* CH3-terminated Si(111) (one CH3 per surface Si atom), band of the Si-C stretch of CH3 bonded to Si (mixed with the motion of the slab's own bonds; 9 modes per cell), 1.2 nm² cell: r2SCAN+rVV10 harmonic wavenumber of the band's lowest mode 657 cm-1, harmonic wavenumber of the band's highest mode 680 cm-1
* non-crystalline SiO2 carrying 4.1 Si-CH3 moieties per nm², etch step (*O)2Si(CH3)2 + HF(g) + HF(g) → (*O)SiF(CH3)2 + *OH + HF(g) (HF breaking the Si-O back bond, with a second HF as the proton's relay), at the Si that starts bonded to O at 1.64, O at 1.65, C at 1.84 and C at 1.85 Å, whose 1.65 Å bond breaks, 1.45 nm² cell: HSE06-D3(BJ)//r2SCAN+rVV10 with a CCSD(T) cluster correction (remark: not checked against measurements; may include the release of crowding strain; one patch of a glass that a learned potential made; one site of one small amorphous model) reaction energy (from the separated reactants to the separated products) -0.61 eV, reaction energy (from the separated reactants to the adsorbed products, before desorption) -0.74 eV
* the gas-phase dissociative electron attachment e⁻ + SnCl(NMe2)2 → SnCl(NMe2) + NMe2⁻: PBE0-D3(BJ)//ωB97X-D3(BJ) (remark: not checked against measurements) thermochemical threshold energy at 0 K 0.30 eV
* gas-phase dissociation Hf(EtCp)(NMe2)2⁺ (rearranged) → Hf(EtCp)(NMe2) + NMe2⁺: ωB97M-V//ωB97X-D3(BJ) (remark: not checked against measurements; spin-contaminated; a ground state's spin is unsure; the ion is taken intact, though it has a lower isomer) dissociation energy at 0 K 7.86 eV